Simulation summary

Fe2Co5, (100) film, about 8 Å thick ({310} on the underlying cubic axes), with Ru for the outermost Fe | GGA-PBE | total magnetic moment per atom: 1.81 Bohr magnetons per atom
MgSnN2 [R3m], (11-20) surface, 5.1 Å film | PBE+D3(BJ) | ionization potential (IP): 4.89 eV